DFT results

- ordered Ga₀.₈Al₀.₂As₀.₄Sb₀.₆ (Cm), neutral Ga vacancy (VGa) (next to 1 As and 3 Sb), 30-atom supercell, referenced to the pure elements: PBEsol+D3(BJ) (remark: doubtful: it includes the strain energy of another functional's geometry) defect formation energy 2.38 eV
- Hf₂Pd₉Bi (P4/mmm), neutral Bi on the Pd site (BiPd) (site 1 of 4), 24-atom supercell, referenced to the pure elements: r²SCAN (remark: doubtful: the cell, or its vacuum, may be too small for this result) defect formation energy 2.57 eV
- Ru₆CoAg (P4/mmm), neutral Co vacancy (VCo), 32-atom supercell, referenced to the pure elements: PBEsol defect formation energy 3.23 eV
- ordered Cd₀.₅Hg₀.₅S₀.₂₅Te₀.₇₅ (Pmm2), neutral Hg vacancy (VHg) (next to 4 Te), 32-atom supercell, referenced to the pure elements: HSE06 (remark: doubtful: it includes the strain energy of another functional's geometry) defect formation energy 2.28 eV
- YFeC (P4₂/mmc), neutral Y vacancy (VY), 24-atom supercell, referenced to the pure elements: r²SCAN defect formation energy 5.71 eV
- ordered AlP₀.₂As₀.₂Sb₀.₆ (R3m), neutral As vacancy (VAs), 40-atom supercell, referenced to the pure elements: PET-MAD-S 1.6 (machine-learned potential) defect formation energy 4.14 eV
- RuPdGaAl (Pmmm), neutral Pd vacancy, 32-atom cell, from the pure elements: PET-OMAD-S (machine-learned potential) defect formation energy 1.56 eV
- ordered SnS₀.₅Se₀.₅ (R3m), neutral S on the Sn site (SSn) (next to 3 S), 28-atom supercell, referenced to the pure elements: rVV10 defect formation energy 1.25 eV